Simulation summary

Q: What does HSE06 give for triclinic Cd3 P4 Sb4 Zn1 (space group P1) (remark: doubtful: it includes the strain energy of another functional's geometry)?
A: The energy of mixing from CdSbP and ZnSbP in the C2 structure is -0.672 meV/atom.

Task: estimate the SG4 result for triclinic Cd1 P4 Sb4 Zn3 (space group P1).
Answer: energy of mixing from CdSbP and ZnSbP in the C2 structure 7.475 meV/atom